First-principles data

Formula; Space group; Method; CIE L*; CIE a*; CIELAB b*; C*_ab
NiHoGe3; Cmmm; DFT (r2SCAN); 79; 0.00; 4; 4
Zn8ScY3; R3m; DFT (r2SCAN); 81; -2; 19; 20
Pt2BaSi4; I4/mmm; DFT (r2SCAN); 81; -1; 10; 10
Zn4La3Ge4; Immm; DFT (r2SCAN); 76; 0.00; -1; 1